{"compound": "HgLi₂O₆Si₂", "space_group": "R-3", "method": "HSE06@PBE", "calculated direct gap E_g,dir [eV]": 3.482}
{"compound": "Sr2CrCoO6", "space_group": "P4/mmm", "method": "GGA-PBEsol", "net magnetization [μ_B/atom]": 0.36}
{"compound": "SnSiO4", "space_group": "P21", "system": "+3% biaxial strain in the (001) plane, other dimensions held", "method": "MACE-MPA-0+D3(BJ) (machine-learned potential)", "strain energy per atom [meV per atom]": 4.914, "mean biaxial stress (tension positive) [GPa]": 1.438}
{"compound": "CaF2-type nickel disilicide", "system": "-3% [001] uniaxial strain", "method": "PET-OMAD-S (machine-learned potential)", "lowest optical phonon frequency at Γ (imaginary shown as negative) [cm-1]": 305.3}
{"compound": "C₈Nb₇Ta", "space_group": "P2/m", "method": "MACE-MPA-0 (machine-learned potential)", "polycrystalline shear modulus in the Voigt-Reuss-Hill approximation [GPa]": 181.9, "Young's modulus (Voigt–Reuss–Hill average) [GPa]": 463.3}
{"compound": "Al₂As₂In₃Sb₃", "space_group": "Imm2", "system": "biaxially strained by -0.75% in the (001) plane", "method": "GGA-PBE", "maximum first-shell bond length around arsenic [Å]": 2.696, "ε_⊥ (normal to the (001) plane) [%]": 0.783}
{"compound": "AlGaO₃", "space_group": "R-3", "method": "MACE-MPA-0 (machine-learned potential)", "energy difference ΔE with respect to the R3c ordered configuration [meV per atom]": 13.67}
{"compound": "KLiAu2S2", "space_group": "Amm2", "system": "-0.8% biaxial strain in the (001) plane", "method": "r2SCAN+D3(BJ)-ATM", "strain energy per atom [meV per atom]": 0.352, "mean biaxial stress (tension positive) [GPa]": -0.311}
{"compound": "Co₅Fe₆Ni", "space_group": "Cmmm", "method": "r²SCAN", "net magnetization [μ_B/atom]": 2.34}
{"compound": "rutile niobium dioxide", "space_group": "P4₂/mnm", "method": "GGA-PBE", "remark": "doubtful: it includes the strain energy of another functional's geometry", "formation energy [eV per atom]": -2.51, "lab value": "formation enthalpy -797 kJ/mol (rutile type)"}
{"compound": "Sb₂Se₂Te", "space_group": "R-3m", "system": "biaxially strained by +3% in the (0001) plane", "method": "PBE+D3(BJ)", "lowest optical phonon frequency at Γ (imaginary shown as negative) [cm-1]": 55.06}
{"compound": "CoIr₂RuSi₈", "space_group": "P2/m", "method": "PET-OMat-S (machine-learned potential)", "mean atomic volume [Å³/atom]": 14.9}